near-interfacial V_O in model 2 of an amorphous SiO2/InGaZnO4 bilayer, both layers amorphous, 4.4 Å into the amorphous SiO2 from interface 2, at a site bonded to 2 Si
functional: HISS
remark: one site in one model; a metastable level in HSE06; the same calculation in HSE06 missed its lab check
transition level above valence band of amorphous InGaZnO4 (+2/+1): 3.22 eV
transition level above valence band of amorphous InGaZnO4 (+1/0): 1.00 eV

V_O–Se complex near the a-Al2O3/a-InGaZnO4 interface, 0.6 Å into the amorphous Al2O3 from interface 1
functional: r2SCAN
remark: one site in one model; the passivant doesn't stay bonded at the defect; includes a wider rearrangement of the stack; its depth differs with its charge; the same calculation in HSE06 missed its lab check
transition level above valence band of amorphous InGaZnO4 (+4/+2): 0.79 eV